{"formula": "Sr2O(CO3)", "sg": "Amm2", "xc": "DFT (LDA)", "enthalpy of formation [eV per atom]": -2.6}